DFT results

[DFT-r2SCAN] Ca2Ga3Pt in Cm, No. 8: mean E_vac for a set of vacancies = 1.30 eV
[DFT-r2SCAN] (130)-oriented B7Sc2W5 surface in Cmcm, No. 63: surface formation energy = 2.8 J/m2
[DFT-r2SCAN] EuMg11O36Si12 in Pmm2, No. 25: volume = 8 Å³ per atom
[r2SCAN+U] Ni2Np7O16 in I41/amd, No. 141: formation energy per atom = -3.3 eV/atom
[DFT-r2SCAN] (10-10)-oriented CuLa3SiTe7 surface in P63, No. 173: valence band maximum below the vacuum level = 5.0 eV
[DFT-HSE06] Bi5Lu3O12 in I-43m, No. 217: theoretical bandgap energy = 3.9 eV
[DFT-r2SCAN] F9K8O6Ta2Tl3 in I4mm, No. 107: r2SCAN high-frequency relative permittivity = 2.89
[r2SCAN+U+rVV10] Cu3LuO6 in C2/m, No. 12: formation energy per atom = -1.4 eV/atom
[DFT-r2SCAN] Ag3HgO12Ru4 in P1, No. 1: formation energy per atom = -0.8 eV/atom
[DFT-r2SCAN] Ca3Li3Mg17Nd3Zn3 in R3m, No. 160: volume = 24 Å³ per atom
[optB86b-vdW] hafnium tritelluride in P21/m, No. 11: net magnetization = 0.0 μB per atom
[r2SCAN+U] CrMn2O6Ta in R32, No. 155: maximum local moment m_max = 4.10 μB, spontaneous magnetization = 0.00 T, magnetic energy difference ΔE = E_other − EFM (lowest-energy other order) = -43.5 meV per magnetic atom